DFT results

Task: estimate the r2SCAN result for ZrTiB2 (Pmn21).
Answer: density ρ 5.50 g cm⁻³, formation energy ΔEcp relative to the most competing phases 79 meV per atom, cohesive energy per atom 6.46 eV/atom and D(EF) 0.54 per eV per atom

Q: What does r2SCAN+rVV10 give for MgCoGa2 (P21/c)?
A: The atomic volume is 14.7 A^3/atom.